First-principles data

## Ta2CuS4 (space group P3m1), C substituting for S (site 4 of 4), 1 in 16
rev-vdW-DF2 results
D(E) averaged from about 0.4 eV below to about 0.4 eV above EF: 0.438 states/eV per atom

## chalcopyrite cadmium germanium arsenide (space group I-42d), point defect S_As, 1 out of 16
DFT (PBEsol) results
substitutional energy: -0.06 eV

## In5AsSb4 (100) (space group I-4), slab thickness = 15.2 Å
HISS+SOC results
calculated Eg: 1.11 eV

## MgPb2SnSe4 (010) (space group C2/m), slab thickness = 10.4 Å
r2SCAN meta-GGA results
E_surf: 0.42 J m-2

## tetragonal yttrium dicarbide (space group I4/mmm), point defect Gd_Y, 1 out of 8
BEEF-vdW results
D(E) averaged from about 0.4 eV below to about 0.4 eV above EF: 0.312 states/eV per atom
DOS spin polarization near EF: -13.32 %
total magnetization of the cell: 6.798 μB
largest on-site spin moment: 6.710 μB

## MgZr5Zn4 (space group P4/mmm), (101) surface, 13.0 Å film
r2SCAN+SOC results
remark: doubtful: it includes the strain energy of another functional's geometry
E_surf: 1.78 J m-2

## TiMnO4 (space group Cccm), neutral Mn vacancy, 36-atom cell
r2SCAN meta-GGA results
mean outward NN displacement Δr around the defect: 0.199 angstrom
largest host-atom relaxation distance: 0.240 angstrom

## Zr3TiS4Se4, 2D sheet
DFT (PBEsol) results
avg. NN distance rNN: 2.519 angstrom
thickness excluding van der Waals radii: 3.072 angstrom
a-axis length: 7.253 angstrom
mean separation ⟨d⟩ between titanium and its 6 closest neighbors: 2.503 angstrom
mean separation ⟨d⟩ between zirconium and its 6 closest neighbors: 2.603 angstrom